DFT results

## Na3Ba3AsSb2 (P-62m)
optB86b-vdW results
remark: doubtful: it includes the strain energy of another functional's geometry
heat of formation: -0.90 eV per atom

## CaTi2Ir2 (I4/mmm)
r2SCAN results
heat of formation: -0.80 eV per atom

## triclinic Sn4Ge10SiC (P1)
rev-vdW-DF2 results
remark: doubtful: it includes the strain energy of another functional's geometry
heat of formation: 0.18 eV per atom

## Cd2Si2AsP3 (C2)
HSE06 results
remark: doubtful: it includes the strain energy of another functional's geometry
heat of formation: -0.26 eV per atom